Computed values

rhombohedral AlAs2Ga3P2 [#160] (+2% (11-20) biaxial strain) was studied in r2SCAN, where its energy relative to the unstrained structure equals 9.274 meV per atom and its mean in-plane stress σ∥ (positive = tensile) equals 3.364 GPa. cubic Li3Sn [#225] (at p = 3 GPa) was studied in r2SCAN, where its atomic volume equals 16.3 Å3/atom.